## amorphous InGaZnO4 of low density (4.75 g/cm³), Zn atom (bonded to 4 O at 1.92 to 2.04 Å), defect-free, quenched sample 4
r2SCAN with semicore states results
remark: such values missed their lab check; a learned potential made the glass
quadrupole coupling C_Q of ⁶⁷Zn: 28.9 MHz